a shorted capacitor of wurtzite ZnO (0001) between Zr(0001) electrodes, 8 cation planes thick, hcp Zr strained to fit the film, single domain, at the interface that the polarization points away from
functional: r²SCAN+rVV10
remark: not checked against measurements; an interface reacted
areal number density of film O to electrode Zr contacts: 33.3 per nm²
shortest contact distance between film O and electrode Zr atoms: 2.03 angstrom
⟨d⟩ of O(film)–Zr(electrode) contacts: 2.05 angstrom